First-principles data

Formula	Space group	Theory	Mean density of states in a window of roughly ±0.2 eV centred on E_F [states/eV per atom]
B2Al2AsSb3	Fmm2	PBEsol	0.027